At the DFT (r2SCAN) level, a (102)-oriented surface of B3CoFe2 (space group P-1) shows a work function of 5.11 eV.
According to r2SCAN+D4, 1T-NbTe2 has a formation energy of -0.52 eV/atom.
At the DFT (PBEsol) level, a (10-13)-oriented surface of Ni2SiTa (space group P6_3/mmc) (no spin) shows a work function of 4.68 eV.
At the HSE06, of the electrons alone, at long wavelengths level, La2Zr2O7 (space group Fd-3m) shows a birefringence of 0.000 and a refractive index of 2.045.
At the hybrid DFT (HSE06) level, Sc4Ti3O12 (space group P-1) shows a volume of 10.7 Å³/atom.
According to DFT (r2SCAN), Ba2C2N2NbV (space group Pmma) has a net magnetic moment of 0.00 μB/atom.
According to r2SCAN+D4, Al2GaSe3 (space group P-3c1) has a density of 3.99 g/cm³ and an energy above competing phases of 43 meV/atom.
At the r2SCAN+rVV10 level, a (11-20)-oriented surface of Nb3S4 (space group P6_3/m) shows a surface energy of 1.12 J/m2.
According to hybrid DFT (HSE06), GeSi4Th2Y (space group Fdd2) has a formation energy of -0.73 eV/atom.
At the hybrid DFT (HSE06) level, half-Heusler ErNiSb (remark: 4f levels left out) shows a calculated least direct gap of 1.55 eV and a calculated band gap with spin-orbit coupling of 0.41 eV.
According to r2SCAN+rVV10, GaOF (space group P41212) (no spin) has a calculated least direct gap of 3.52 eV.
At the DFT (r2SCAN) level, a (111)-oriented surface of F6OPb2Ti (space group C2/m) shows a surface energy of 0.28 J/m2.
According to DFT (r2SCAN), a (10-10)-oriented surface of Fe2P-type FeMnP has a work function of 4.19 eV.
At the DFT (r2SCAN) level, a (321)-oriented surface of Rh3Y4 (space group I-43d) shows a surface energy of 1.23 J/m2.
According to DFT (r2SCAN), CuPt8W (space group I4/mmm) has a volume of 15.0 Å³/atom.
According to DFT (PBEsol), ORbTe2Zr2 (space group P4/mmm) has a density of 5.65 g/cm³, an energy above competing phases of 43 meV/atom and a states at Fermi level of 0.26 per eV per atom.
At the DFT (r2SCAN) level, a (010)-oriented surface of CdH4K2 (space group Pnma) shows a surface energy of 0.26 J/m2.
At the DFT (r2SCAN) level, B8Pb2Zr5 (space group P-3m1) shows a shear modulus of 71 GPa and a Young's modulus of 177 GPa.
At the r2SCAN+rVV10 level, In3SSe3 (space group P-3m1) shows a density of 5.62 g/cm³, an energy above competing phases of 28 meV/atom and a cohesive energy of 3.38 eV/atom.
At the DFT (r2SCAN) level, InMg5Pt (space group P4/mmm) shows a volume of 21.0 Å³/atom.
According to DFT (r2SCAN), arsenolite (As4O6) has a density of 3.72 g/cm³ and a cohesive energy of 4.11 eV/atom. Experimentally, it has a density of 3.87 g/cm³ (cubic) and a cohesive energy of 4.1007 eV per atom (arsenolite, 0 K).
At the DFT (r2SCAN) level, S23Zn24 (space group Pm) (no spin) shows a formation energy of -0.93 eV/atom.
According to DFT (r2SCAN), Ge2N3Ti4 (space group R-3m) has a formation energy of -1.38 eV/atom.
According to HSEsol, Tl2GeO3 (space group C2/c) has a net magnetic moment of 0.00 μB/atom.